First-principles data

At the r²SCAN on HSE06 geometries level, Cu_Si in c-silicon (charge 0, spin 1/2, about Cs symmetry, nucleus: Si with 1 Cu at 2.28 Å and 3 Si at 2.32 to 2.37 Å, 3.8 Å from the atom with the most spin) (remark: not the lowest state that a search found; not HSE06's ground state; may be spin-contaminated; sensitive to the k-mesh; rough, as it's sensitive to the k-mesh; the isotropic part lacks core polarization) shows a ²⁹Si isotropic hyperfine coupling constant of -40.3 MHz and an A_dip(²⁹Si) (A∥ = A_iso + 2A_dip) of -9.20 MHz. At the r²SCAN on HSE06 geometries level, the (V_C + As_Si) complex in 4H-silicon carbide (P6₃mc, no. 186) (4H polytype, charge 0, spin 1/2, on the hexagonal site of Si and the quasi-cubic site of C, about Cs symmetry, nucleus: Si with 4 C at 1.88 to 1.89 Å, 3.05 Å from the atom with the most spin) (remark: the isotropic part lacks core polarization) shows a ²⁹Si isotropic hyperfine coupling constant of -27.5 MHz and an A_dip(²⁹Si) (A∥ = A_iso + 2A_dip) of -2.96 MHz.